[TASK] H interstitial near the amorphous Al2O3/amorphous SiO2 interface, 2.6 Å deep in the amorphous Al2O3 measured from interface #1, number of bonds: 1 to O for charge +1 e, 2 to Al for charge -1 e (remark: one site in one model; a metastable level in HSE06; includes a wider rearrangement of the stack; the H stays a proton, with its electrons on the stack's own atoms; its depth differs with its charge; the same calculation in HSE06 missed its lab check): transition level above valence band of amorphous Al2O3 (0/-1) = 1.03 eV